Within PBEsol+U, the (11-20) surface of Li3CuCl4 (R3m) (7.6 Å film) (remark: doubtful: it includes the strain energy of another functional's geometry) is found to have a surface energy of 0.2 J/m2. Within DFT (r2SCAN), an Au4Pd4Cr(110) slab (I4/mmm) (film 11.9 angstroms in thickness) (remark: not the ground state) is found to have a surface energy of 1.2 J/m2. a Ti4N5(100) slab (I4/m) (film 9.9 angstroms in thickness) was studied in PET-OMAD-S (machine-learned potential), where its surface energy equals 1.7 J/m2. Within PET-OMAD-S (machine-learned potential), the (001) surface of TiCuSb (I4/mmm) (13.4 Å film) is found to have a surface energy of 0.8 J/m2. a NbSiC2(100) slab (Pmn21) (film 6.3 angstroms in thickness) was studied in r2SCAN+D3(BJ)-ATM, where its surface energy equals 2.2 J/m2. a Ga2Ni4La3(010) slab (C2/m) (film 4.2 angstroms in thickness) was studied in vdW-DF2 (remark: doubtful: it includes the strain energy of another functional's geometry), where its surface energy equals 0.7 J/m2. Within DFT (r2SCAN), a Zn3Ni2IrZr3(10-10) slab (P-62m) (film 18.3 angstroms in thickness) is found to have a surface energy of 2.1 J/m2. an AgRbI2(100) slab (I-4m2) (film 9.0 angstroms in thickness) was studied in SevenNet-0 (machine-learned potential), where its surface energy equals 0.1 J/m2. Within hybrid DFT (HSE06), an AgRhTe4(100) slab (P2/m) (film 20.5 angstroms in thickness) (remark: doubtful: it includes the strain energy of another functional's geometry) is found to have a surface energy of 0.3 J/m2. a La6CSb2(111) slab (Fm-3m) (film 5.8 angstroms in thickness) was studied in r2SCAN+D3(BJ), where its surface energy equals 0.8 J/m2. a Ru5V3(100) slab (Pbam) (film 7.8 angstroms in thickness) was studied in vdW-DF-C09 (remark: doubtful: it includes the strain energy of another functional's geometry), where its surface energy equals 3.7 J/m2. The (001) surface of PdNi2B (Cmcm) (13.3 Å film) was studied in DFT (PBEsol), where its surface energy equals 2.4 J/m2. The (010) surface of ZrTiN (C2/m) (7.9 Å film) was studied in HSEsol (remark: doubtful: it includes the strain energy of another functional's geometry), where its surface energy equals 2.5 J/m2. an Au3LaSr(001) slab (Cmcm) (film 6.9 angstroms in thickness) was studied in PET-MAD-S 1.6 (machine-learned potential), where its surface energy equals 0.9 J/m2. an InBSb2(11-20) slab (P3m1) (film 8.1 angstroms in thickness) was studied in DFT (PBEsol), where its surface energy equals 0.2 J/m2. The (010) surface of KSnH (P21/m) (6.9 Å film) was studied in DFT (PBEsol), where its surface energy equals 0.3 J/m2. The (11-20) surface of NbCrGaC (P63mc) (7.5 Å film) was studied in DFT (PBEsol), where its surface energy equals 2.7 J/m2. Within r2SCAN+rVV10, a Ni4Pt3Fe(010) slab (Immm) (film 3.7 angstroms in thickness) (remark: doubtful: it includes the strain energy of another functional's geometry) is found to have a surface energy of 2.6 J/m2. a Ni2HfB2(100) slab (I4/mmm) (film 8.5 angstroms in thickness) was studied in DFT (r2SCAN), where its surface energy equals 3.3 J/m2. a Ge3C(11-20) slab (R-3m) (film 3.6 angstroms in thickness) was studied in DFT (LDA) (remark: doubtful: it includes the strain energy of another functional's geometry), where its surface energy equals 0.7 J/m2. Within optB86b-vdW, a BiSnPt2(11-20) slab (P-6m2) (film 8.5 angstroms in thickness) (remark: doubtful: it includes the strain energy of another functional's geometry) is found to have a surface energy of 1.0 J/m2. The (0001) surface of CrPd3Cu3 (P63/m) (8.8 Å film) was studied in DFT (r2SCAN) (remark: not the ground state), where its surface energy equals 1.5 J/m2. Within BEEF-vdW, a Ru6Ti5As(001) slab (Immm) (film 12.9 angstroms in thickness) (remark: doubtful: it includes the strain energy of another functional's geometry) is found to have a surface energy of 2.7 J/m2. Within PET-OMat-S (machine-learned potential), a NbTa2HfN4(11-20) slab (P3m1) (film 7.5 angstroms in thickness) is found to have a surface energy of 2.1 J/m2. Within PET-OMat-S (machine-learned potential), a CuNiLa2O6(11-20) slab (R-3) (film 10.9 angstroms in thickness) is found to have a surface energy of 0.8 J/m2. a Ni3Fe2Mn(100) slab (P4/nmm) (film 10.4 angstroms in thickness) was studied in DFT (PBEsol), where its surface energy equals 2.7 J/m2. The (11-20) surface of CaAlSiH (P3m1) (10.3 Å film) was studied in DFT (r2SCAN), where its surface energy equals 1.0 J/m2. a ScYSi(100) slab (I4/mmm) (film 6.3 angstroms in thickness) was studied in r2SCAN+D3(BJ), where its surface energy equals 1.6 J/m2. The (11-20) surface of C40 NbSi2 (P6422) (8.7 Å film) was studied in SevenNet-0 (machine-learned potential), where its surface energy equals 1.5 J/m2. Within HISS+SOC, the (100) surface of MgAuZn2 (I4/mmm) (8.1 Å film) (remark: doubtful: it includes the strain energy of another functional's geometry) is found to have a surface energy of 1.1 J/m2. Within HSE12s, a Ga2BaGe2(100) slab (I4/mmm) (film 17.8 angstroms in thickness) (remark: doubtful: it includes the strain energy of another functional's geometry) is found to have a surface energy of 0.5 J/m2. a Ga2In3PAs4(010) slab (Cm) (film 6.2 angstroms in thickness) was studied in DFT (PBEsol), where its surface energy equals 0.6 J/m2.